## Fe2Co3Cu3 (#99)
PET-OMat-S (machine-learned potential) results
single-crystal elastic constant C44: 109.2 GPa
Poisson's ratio from the Hill-averaged bulk and shear moduli: 0.307

## TiNbC2(10-10) slab (#166), film 5.4 angstroms in thickness
r2SCAN+rVV10 results
remark: doubtful: it includes the strain energy of another functional's geometry
surface formation energy: 4.13 J m⁻²

## beta-tin Si(001) slab, film 10.5 angstroms in thickness
revPBE results
E_vac − EF: 4.21 eV
expt.: Si (Fd-3m): work function 4.85 eV (single crystal, (001) face, 2x1 reconstructed clean surface)

## Ga2BAl3N6 (#157), O_i (q = 0) defect, 36 atoms per supercell, pure elements as reference
MACE-MPA-0 (machine-learned potential) results
E_f: 1.28 eV

## Al2PAs(11-20) slab (#160), film 7.9 angstroms in thickness
HSE06+D3(BJ) results
ionization potential: 6.01 eV

## Lu2TaNbO8 (#3), F_O defect (site 2 of 4), 1 out of 16
PBE results
calculated widest band gap in the vicinity of the Fermi level: 3.558 eV
calculated energy gap between occupied and unoccupied states: 0.046 eV

## RuAl, (110) film, about 12 Å thick
PBE results
E_vac − EF: 4.71 eV

## Ga4Se3S (#8), 2D sheet, 2-layer
HSE06@PBE results
calculated minimum direct energy gap: 2.490 eV

## WSTe (#160), 2D sheet, 2-layer
PBE+D3(BJ) results
cleavage energy: 0.79 J m⁻²

## MgZnTe2(11-20) slab (#160), film 11.0 angstroms in thickness
r2SCAN results
calculated minimum direct energy gap: 2.470 eV

## NaAlGe(100) slab (#129), film 4.2 angstroms in thickness
PBE results
ionization potential: 3.14 eV

## CrNiAs (#189), P_As defect (next to 3 Cr and 6 Ni), 1 out of 9
PBE results
ΔE_sub: -0.92 eV